First-principles data

1. rhombohedral ordered Hg0.75Zn0.25Se0.5Te0.5 (space group R3m), (11-20)-oriented surface, 6.6 Å film: AM05 ionization energy 5.16 eV
2. InGa3Al2N6 (space group P31m), (10-10) surface, 9.6 Å film: r²SCAN+rVV10 ionization energy 6.18 eV
3. tetragonal MgZrN2 (space group I41/amd), (101)-oriented surface, 8.0 Å film: HISS ionization energy 5.31 eV
4. rhombohedral YLuO3 (space group R3c), (11-20)-oriented surface, 5.7 Å film: HSEsol ionization energy 6.55 eV
5. monoclinic ordered In0.5Al0.5Cl3 (space group C2), two-dimensional crystal, 1 layer: PBEsol+D3 ionization energy 7.74 eV
6. Sr2YTaO6 (space group P21/c), (010) surface, 11.7 Å film: HSE ionization energy 6.50 eV
7. monoclinic InSbS3 (space group C2/m), two-dimensional crystal, 2 layers: rVV10 ionization energy 6.05 eV
8. tetragonal ordered BiOCl0.5Br0.5 (space group P4mm), two-dimensional crystal, 2 layers: r²SCAN+D3(BJ) (remark: doubtful) ionization energy 7.47 eV
9. trigonal ordered LaPtSb0.5P0.5 (space group P3m1), (11-20)-oriented surface, 4.4 Å film: optB88-vdW ionization energy 3.44 eV
10. tetragonal FrK2NbO4 (space group I-42m), (100)-oriented surface, 6.5 Å film: HISS ionization energy 6.48 eV
11. rhombohedral tin sesquioxide (Sn2O3) (space group R-3), two-dimensional crystal, 2 layers: r²SCAN+rVV10 ionization energy 5.61 eV
12. monoclinic HfTeSe4 (space group P2/m), two-dimensional crystal, 1 layer: rVV10 ionization energy 5.83 eV
13. BaMoO4 (space group P21/m), (001) surface, 14.9 Å film: HISS+SOC ionization energy 7.35 eV
14. tetragonal GeSc2Te4 (space group I-4m2), (100)-oriented surface, 14.6 Å film: GGA-PBEsol ionization energy 4.79 eV
15. In3P2As (space group Cc), (010) surface, 6.3 Å film: r²SCAN ionization energy 5.35 eV
16. AlB2PAs2 (space group Imm2), (100) surface, 8.8 Å film: HSE12s ionization energy 5.88 eV